r²SCAN+rVV10 predicts that the etch step *Al + *NH2 + HI(g) → *Al-I + NH3(g) (HI turning NH2 into NH3) on AlN(10$\bar{1}$0) with all top-layer Al and N atoms singly terminated by NH$_{2}$ and H, respectively (0.93 nm² surface cell) has a Al-I distance in the product between the atoms that were meant to bond of 4.05 Å.

rev-vdW-DF2 predicts that the reaction Ru(dmpd)2* → Ru(dmpd)* + dmpd* on Ru(0001) (dmpd: 2,4-dimethylpentadienyl) (remark: this method missed its lab check; the path may rise further; only an estimate, as no saddle converged) has a transition-state energy relative to the adsorbed reactant of 0.30 eV and a transition-state energy referenced to the vapor-phase reactant of -1.15 eV.